Computed values

transition-state theory on optB88-vdW//r2SCAN+rVV10 predicts that the reaction C-H* + RuO4 → C-(RuO4·H)* at a full inhibitor layer of (dimethylamino)trimethylsilane (bound by SiMe3(NMe2) + H* → SiC3H9* + C2H7N; 0.7 per nm²) on methylated amorphous SiO2 with 2.8 Si-CH3/nm² and 1.4 OH/nm² (model of SiOCH) (1.45 nm² slab cell, gas phase at 10 Pa) (remark: not checked against measurements; one patch of a glass that a learned potential made; the slab may have a lower form; with estimated vibrations) has an Arrhenius activation energy for reaction from the adsorbed state (250 °C) of 1.28 eV, a common logarithm of the forward reaction rate coefficient (per second, from the adsorbed state) at 250 °C of -0.5, a log10 of the rate constant of the reverse reaction in s⁻¹ at 250 °C of 0.7 and a log10(forward TOF / s⁻¹) at 250 °C, without the back reaction of -6.0.